{"formula": "MoW2Ta", "sg": "Immm, #71", "xc": "PBEsol+DMFT", "largest lasting moment of a d shell in the paramagnet [μB]": 0.053, "largest instantaneous moment of a d shell [μB]": 1.709, "mass enhancement of the quasiparticles": 1.019}
{"formula": "Zn4OTe3", "sg": "P-43m, #215", "case": "biaxial ε_∥ = -1.5%, (001) plane", "xc": "DFT-r2SCAN", "lowest optical phonon at the zone centre (negative if imaginary) [cm⁻¹]": 62.29}
{"formula": "LuCo4Ga", "sg": "F-43m", "xc": "DFT-HSE06", "theoretical band gap [eV]": 0.0}
{"formula": "GaS (gallium(II) sulfide)", "sg": "Pnnm, #58", "case": "+2% axial strain along [100] at fixed cross-section", "experiment": "unstrained GaS (β, P63/mmc): highest zone-centre phonon 357.6 cm⁻¹ (298 K, A1g mode, Raman)", "xc": "DFT-r2SCAN", "remark": "without LO-TO splitting", "highest zone-center phonon [cm⁻¹]": 395}